Simulation summary

At the r2SCAN level, LuAg₄ (I4/m) (r2SCAN structure) shows an average Fermi velocity of 8.07 ×10⁵ m/s.
According to transition-state theory on rev-vdW-DF2//r²SCAN+rVV10, the reaction O-H* + MoCl5 → O-MoCl4* + HCl at a full inhibitor layer of bis(dimethylamino)dimethylsilane (bound by SiMe2(NMe2)2 + H* → SiC4H12N* + C2H7N; 2.0 per nm²) on a-TiO₂ with an OH site density of 4.1 sites/nm² (1.46 nm² cell, gas at 10 Pa) (remark: not checked against measurements; one patch of a glass that a learned potential made; the adsorbed precursor is ionized, so this holds only at about one per cell; with estimated vibrations) has an Arrhenius activation energy of the surface reaction starting from the adsorbed state at 400 °C of 0.54 eV and a base-10 logarithm of the unimolecular rate constant from the adsorbed state in s⁻¹ at 400 °C of 8.5.